the second transition state in the aqueous cleavage of the Ge-O bond of Ge(OH)3-OGe(OH)3 (a cluster model of GeO2) by HF2⁻, 3 further explicit waters, etchant at 1 mol/L, associative path; at this point: H transfer by B3LYP-D4/C-PCM -> distance between the central Ge and the leaving O 1.945 Å, imaginary frequency magnitude 374 1/cm
amorphous InGaZnO4 cooled from the melt at 3 K/ps, Zn atom (bonded to 4 O; 3.75 Å from the defect) at an O vacancy (charge +2; the missing O was bonded to 2 In and 1 Ga; nearest metals In at 2.5 Å, In at 2.6 Å, Ga at 2.6 Å, Ga at 3.2 Å and Zn at 3.2 Å) by HSE06 on r2SCAN geometries (remark: such values missed their lab check; a learned potential made the glass) -> ⁶⁷Zn C_Q 18.6 MHz
Ta monovacancy in a-Ta4N5, site-averaged by PBEsol on r2SCAN geometries (remark: not checked against measurements; a learned potential made the glass; sites were chosen for an easy hop of the host's atom) -> vacancy migration energy by exchange with an adjacent Ta atom 0.95 eV
a-In–Ga–Zn–O with cation ratio In:Ga:Zn = 4:2:3, O atom (bonded to 3 In; 2.94 Å from the defect) at an O vacancy holding one H (charge -1; as H on metal; the missing O was bonded to 1 In, 1 Ga and 2 Zn; nearest metals In at 1.4 Å, In at 2.1 Å, In at 2.1 Å, Zn at 3.0 Å and Ga at 3.4 Å) by LAK on r2SCAN geometries (remark: such values missed their lab check; a learned potential made the glass; metals trap two of the electrons, and in HSE06 such forms are almost never as stable as charge +1) -> electric quadrupole coupling constant C_Q of the O-17 nucleus 4.06 MHz
gas-phase dissociation IrMeF → IrMe + F by B2GP-PLYP-D3(BJ)//ωB97X-D3(BJ) (remark: not checked against measurements; a ground state's spin is unsure) -> D_0 4.00 eV
(NH2 + H)/Si(100)-(2×1) with one pair on every dimer and all pairs oriented alike along the row, band of the N-H stretch of weakly hydrogen-bonded NH bonded to Mo and Si (one mode per cell) at the reacting site after the step N-H* + MoO2Cl2 → N-MoO2Cl* + HCl, computational cell 1.2 nm² in area by rev-vdW-DF2 (remark: the product may have lower forms) -> avg. bond length (stretching bonds) 1.048 Å
rock-salt magnesium monoxide, complex formed by an interstitial hydrogen atom and a magnesium vacancy (H_i–V_Mg), charge +1, spin 1, about Cs symmetry, nucleus: O with 6 Mg at 2.05 to 2.14 Å, 5.9 Å from the atom with the most spin by DFT-HSE06 (remark: HSE06, which gave the structure, may spread the hole too far) -> ¹⁷O principal hyperfine coupling constant (smallest in magnitude) 1.80 MHz, ¹⁷O principal hyperfine coupling constant (middle by magnitude) 1.82 MHz, ¹⁷O principal hyperfine coupling constant (largest in magnitude) -6.10 MHz, A_iso^core(¹⁷O) 2.12 MHz
monoclinic zirconium(IV) oxide, titanium-on-zirconium substitution (Ti_Zr), charge state +1, total spin 1/2, approximate point group C1 by DD-PBE0 on HSE06 geometries (remark: a lower, rearranged state exists) -> summed spin population Σρ(O) 1.06 electrons, summed spin population Σρ(Ti) -0.03 electrons, summed spin population Σρ(Zr) -0.03 electrons
SiHF* ⟶ SiH* + F* at the Si-terminated (011) facet of RhSi (MnP structure type, lattice constants b < a < c) by RPBE//rev-vdW-DF2 -> intrinsic activation energy of the surface step, from the adsorbed reactant 0.51 eV
hexagonal gallium mononitride, complex formed by a gallium vacancy and an aluminum-on-gallium substitution (V_Ga–Al_Ga), charge -1, spin 1, about C1 symmetry, nucleus: Ga with 4 N at 1.92 to 1.95 Å, 1.93 Å from the atom with the most spin by PBEsol on HSE06 geometries -> ⁶⁹Ga nuclear quadrupole coupling eQV_zz/h -12.6 MHz, spin-up minus spin-down electron count in the atom's Voronoi cell 0.001 electrons
O_i in a-In-Ga-Zn-O (In:Ga:Zn = 1:1:2), at a site where it rests at charge 0 as a peroxide ion, with O bonded to Ga at 1.90 Å, In at 2.47 Å, and O bonded to Ga at 1.89 Å, Zn at 2.03 Å by DFT-HSE06 (remark: a learned potential made the glass; not checked against measurements, and a related check on crystals missed; the RPA puts such levels lower in energy; one site in one model; includes a lasting rearrangement of the glass) -> transition level (0/-2) below Ec 0.78 eV
solid Zn(C11H25NPSe)2 (C11H25NPSe has SMILES CC(C)N=P([Se-])(C(C)(C)C)C(C)(C)C), molecular crystal, space group P21 by rev-vdW-DF2 (remark: this method missed its lab check on differences between like compounds; this functional's sublimation energies depend on the pseudopotentials) -> electronic sublimation energy (no vibrational corrections) 152.8 kJ/mol, enthalpy of sublimation at 298 K 150.6 kJ/mol, cohesive energy of the crystal relative to unrelaxed molecules 156.0 kJ/mol, energy change on relaxing an isolated molecule from its crystal geometry -3.2 kJ/mol
cyclic adsorbate cyclo[CH2CH2CH2CH2CH2CH] on a Pt(111) slab by rev-vdW-DF2 (remark: this method missed its lab check) -> ΔE_form (ref. CH4(g) and H2(g)) 3.41 eV
gas-phase reaction Ti(SiH3)4 → Ti(SiH3)3 + SiH3 by CCSD(T)//PBE0-D3(BJ) (remark: not checked against measurements; a species has a lower, rearranged form) -> bond dissociation enthalpy, ΔH_298 175.2 kJ/mol
amorphous In-Zn oxide (In:Zn = 1:3), 11 O atoms (those within 4 Å of the defect) at an O vacancy (charge 0; the missing O was bonded to 2 In and 1 Zn; nearest metals Zn at 1.6 Å, In at 1.9 Å, In at 2.3 Å, Zn at 2.7 Å and Zn at 3.1 Å) by DFT-r2SCAN (remark: not checked against measurements; a learned potential made the glass; it may ionize in a larger cell) -> mean O 1s ΔBE (initial state, same atoms, defective minus defect-free) 0.09 eV
Pb-alloyed RP Sr2TiO4 (1 Sr → Pb per 4 f.u.), stress-free, space group Cm, the ideal Ruddlesden-Popper cell's axes a ≤ b, single domain at 0 K and fixed strain by DFT-PBEsol (remark: the same calculation in r2SCAN+rVV10 missed its lab check; the cell is polar, so this may be a frozen ferroelectric's response) -> εr along a between E = −1 and +1 MV/cm 94.4, electric-field-induced polarisation in the a direction at 1 MV/cm 8.27 μC/cm², ESD at 1 MV/cm along a 3.96 J/cm³